Ba₃SrSn₄O₈ (P1, triclinic) by PBEsol → average volume per atom 18.9 A^3/atom
rock salt hafnium nitride, (110) surface plane, d_slab = 12.7 Å by PBEsol → surface formation energy 3.04 J m⁻²
2H-MoSe2 (P63/mmc), Sb substituting for Mo, 1 in 8 by PET-OMat-S+D3(BJ) (machine-learned potential) → ΔE_sub 4.43 eV
In₄AlGaP₂As₄ (P1, triclinic) by PBE → calculated band gap 0.43 eV